Calculated properties

1.7% compressively strained CN/Ge₂/H electron-doped to 2.5 × 10^13 cm^-2 / our DFT code (LDA, rigid bands) / Stark shift of Eg 11 meV / Vg -1.34 V / t_CET 1.94 nm
H/Si₁Ge₂Si₁/H structure at an areal electron concentration of 4×10¹² cm⁻² and a strain of +0.5% / Quantum ESPRESSO (PBE, charged gate) / Stark shift of Eg -61 meV / Vg 1.36 V / t_CET 1.84 nm